First-principles data

r²SCAN predicts that Cu7Ga11S20 [P222] has a me* of 0.27 m_0.

r²SCAN predicts that SrIrB [P-6m2] has a net spin moment of 0.00 μB/atom.

strained cells' stresses (r2SCAN) gives rhombohedral BTO (temperature: 300, bands: hse06, carriers: holes, doping: 19) a longitudinal elastic modulus (AMSET input) of 184 GPa.

HSE predicts that Ba2ZnCl6 [P-62m, #189] has a calculated minimum direct energy gap of 5.44 eV.

r2SCAN, of the electrons alone, at long wavelengths gives LiZnI7 [P1, #1] an optical birefringence of 1.199.

GGA-PBE gives In3VSe4 [I-43m, #217] a calculated minimum direct energy gap of 1.33 eV.

HSE predicts that Cs2PbClF3 [I4mm, #107] has a calculated band-gap energy of 4.50 eV.

r²SCAN predicts that the (001) surface of MgH2 [I41/amd] has a surface energy per unit area of 0.52 J/m².

HSE gives CsInF4 [P4/mmm, #123] a calculated band-gap energy of 6.35 eV.

r2SCAN+rVV10 gives LiCaSb [F-43m, #216] a mean atomic volume of 29.5 Å3/atom.

r2SCAN+rVV10 predicts that Li2TiS3 [C2/c, #15] has a ΔEf of -1.53 eV atom⁻¹.

optB86b-vdW predicts that rubidium germanium bromide [R3m, #160] has a ΔEf of -1.10 eV atom⁻¹.

HSE gives BaGaH5 [P2_1, #4] a calculated minimum direct energy gap of 2.99 eV.

r²SCAN gives SrAl2O(BO3)2 [R32, #155] a static dielectric constant κ of 5.3.

HSE predicts that Cs2NiBi2 [Cmcm] has a calculated band-gap energy of 0.92 eV.

r2SCAN+rVV10 predicts that Ba2SrTeO6 [R-3, #148] has a net spin moment of 0.00 μB/atom.

HSE gives BiCdO2Br [Cmcm, #63] a calculated minimum direct energy gap of 3.14 eV.

HSE06+D3 gives NaScSe2 [R-3m, #166] a ΔEf of -1.87 eV atom⁻¹.

HSE gives K2CuGaP2 [Pmma] a calculated minimum direct energy gap of 0.57 eV.

GGA-PBEsol predicts that Sc3Mg [P6_3/mmc, #194] (remark: the magnetic order is undecided) has a largest site-resolved magnetic moment of 0.14 Bohr magnetons, a saturation magnetic polarisation Js of 0.08 T, a Fermi-level spin polarization magnitude of 13 % and an E(lowest non-FM order) − E(FM) of 1 meV per magnetic atom.

r2SCAN+rVV10 predicts that MnSbTe2Br [P3m1, #156] has a D_calc of 5.66 g/cc, an energy relative to competing phases of 43 meV atom⁻¹ and a cohesive energy per atom of 3.05 eV atom⁻¹.

r²SCAN predicts that PtTe [R-3m, #166] has a square root of the Fermi-surface average of v_F² of 6.53 10⁵ m/s and a r2SCAN Drude plasma frequency averaged in the layer plane of 5.43 eV.

r²SCAN predicts that TlPt3O4 [Fm-3m, #225] has a net spin moment of 0.00 μB/atom.

r2SCAN+rVV10 predicts that potassium trichloride [Pa-3, #205] has a ΔEf of -1.27 eV atom⁻¹.